Computed values

Within dielectric-dependent range-separated hybrid r2SCAN, a 4% biaxially stretched free-standing 2H-WS2 monolayer containing one tungsten monovacancy is found to have a most stable charge state for E_F at midgap of 0.00 e, an upper end of the range of stable charges of 0.00 e and a lower limit of the stable charge-state range of -1 e.